Crystal & Space group & Theory & Unit-cell parameter a [Å] & Unit cell dimension c [Å] & experiment \\
\hline
ZnMn2O4 & I41/amd & DFT-PBEsol & 5.669 & 9.209 & a = 5.75, c = 9.17 Å (hetaerolite) \\